DFT results

At the r2SCAN meta-GGA level, rhombohedral NbNi$_4$Zn$_3$ (R$\bar{3}$m, no. 166) shows a bulk modulus of 177 GPa.
At the r2SCAN meta-GGA level, monoclinic Ag$_3$AlF$_6$ (C2/m, no. 12) shows a mean Bader charge (Ag) of 0.78 e, a mean Bader charge (Al) of 2.63 e and a mean Bader charge (F) of -0.83 e.
According to r2SCAN meta-GGA, orthorhombic InTa$_3$O$_9$ (Pnma, no. 62) has a field gradient Vzz (In) of 6.86 ×10²¹ V/m², a field gradient's asymmetry (In) of 0.44, a quadrupole coupling size (In) of 128 MHz and a highest NQR line (In) of 21.0 MHz.
According to r2SCAN meta-GGA, monoclinic PbBiO(AsO$_4$) (C2/m, no. 12) has a field gradient Vzz (Pb) of -15.5 ×10²¹ V/m², a field gradient's asymmetry (Pb) of 0.11, a field gradient Vzz (Bi) of -69.0 ×10²¹ V/m², a field gradient's asymmetry (Bi) of 0.56, a quadrupole coupling size (Bi) of 704 MHz and a highest NQR line (Bi) of 114 MHz.
At the r2SCAN+rVV10 level, IrSe2Br12 (C2/m) shows an other spins edge below the valence band top of 0.14 eV and an other spins edge above the conduction band bottom of 1.51 eV.
At the r2SCAN+rVV10 level, triclinic C$_{12}$H$_{10}$BiI$_3$N$_2$ (P$\bar{1}$, no. 2) shows an electrons per atom (filled shells, Bi 6s) of 2.0, a band centre from the valence band top (filled shells, Bi 6s) of -9.70 eV, an electrons per atom (filled shells, Bi 6p) of 2.1, a band centre from the valence band top (filled shells, Bi 6p) of -3.22 eV, an electrons per atom (filled shells, I 5p) of 5.4 and a band centre from the valence band top (filled shells, I 5p) of -0.95 eV.
At the r2SCAN+rVV10 level, monoclinic Tl$_3$Y$_2$PuSe$_6$ (C2/m, no. 12) shows a mean electron effective mass of 12.00 electron masses.
According to r2SCAN+rVV10, RuTl2LiCl6 (#164) has a calculated band gap of 0.47 eV.
According to HSE06 hybrid DFT, cubic Pb$_2$MgReO$_6$ (Fm$\bar{3}$m, no. 225) has a calculated gap of one spin of 2.98 eV.
At the r2SCAN+rVV10 level, orthorhombic Y$_5$Zn$_2$Te$_2$ (Cmcm, no. 63) shows an electrons per atom (filled shells, Te 5p) of 4.5 and a band centre from the Fermi level (filled shells, Te 5p) of -4.21 eV.
According to r2SCAN meta-GGA, rhombohedral MgAuAl$_4$Ge$_2$ (R$\bar{3}$m, no. 166) has a plasma frequency of 3.87 eV, a rms Fermi velocity of 9.00 ×10⁵ m/s, a resistivity times mean free path of 30.6 ×10⁻¹⁶ Ω m², a lowest plasma frequency of 3.26 eV, a highest plasma frequency of 4.14 eV and a resistivity times mean free path along best axis of 26.3 ×10⁻¹⁶ Ω m².
According to HSE06 hybrid DFT, ilmenite NiTiO$_3$ (R$\bar{3}$, no. 148) has a calculated least direct gap of 4.29 eV.
At the r2SCAN+rVV10 level, monoclinic C$_{10}$H$_6$Br$_4$Cl$_2$CuN$_2$ (C2/c, no. 15) shows a formation energy of -0.05 eV per atom.
According to r2SCAN meta-GGA, Ti4NbN5 (C2/m) has a nearest neighbours (Ti–N) of 2.09 Å and a nearest neighbours (Nb–N) of 2.18 Å.
At the r2SCAN+rVV10 level, monoclinic Zr$_2$TiTe$_6$ (C2/m, no. 12) shows an elastic constant (C46) of 8.9 GPa.
According to r2SCAN+rVV10, triclinic C$_{14}$H$_{13}$NO$_3$S (P$\bar{1}$, no. 2) has a calculated least direct gap of 2.96 eV.
At the HSE06 hybrid DFT level, MgHgI2 (R-3m) shows a calculated band gap of 3.11 eV.
At the r2SCAN meta-GGA level, tetragonal Ca$_2$CoH$_5$ (I4mm, no. 107) shows an electrons per atom (filled shells, Co 3d) of 8.1, a band centre from the valence band top (filled shells, Co 3d) of -1.91 eV, an electrons per atom (filled shells, H 1s) of 1.4 and a band centre from the valence band top (filled shells, H 1s) of -4.84 eV.
According to r2SCAN meta-GGA, orthorhombic ordered Rb$_{0.5}$Li$_{0.5}$DyO$_2$ (Cmcm, no. 63) has a formation energy of -3.10 eV per atom.
According to r2SCAN meta-GGA, monoclinic CuZnP$_2$O$_7$ (P2$_1$/c, no. 14) has a calculated band gap of 1.72 eV.
According to r2SCAN+rVV10, tetragonal Ba$_6$Hf$_5$S$_{16}$ (I4/mmm, no. 139) has a shear modulus of 41.8 GPa, a Young's modulus of 106 GPa, a Poisson ratio of 0.27, a density of 5.42 g/cm³, a hydrostatic bulk modulus of 76.1 GPa and a universal anisotropy index of 0.45.
At the r2SCAN meta-GGA level, tetragonal Ca$_5$AgIn$_4$ (P4/mmm, no. 123) shows an interband ε2 (3 eV) of 7.9 and an interband ε2 (5 eV) of 4.4.
At the r2SCAN+rVV10 level, cubic Pd$_4$SnSb$_{12}$ (Im$\bar{3}$, no. 204) shows a permittivity at 633 nm (ε1) of -2.1 and a permittivity at 633 nm (ε2) of 27.
According to r2SCAN meta-GGA, MnRb3H5 (#140) has a bulk over shear modulus of 1.45, a longitudinal sound speed of 3.17 km/s, a transverse sound speed of 1.90 km/s, a mean sound speed of 2.10 km/s, a Debye temperature of 227 K and a minimum lattice thermal conductivity of 0.51 W/(m K).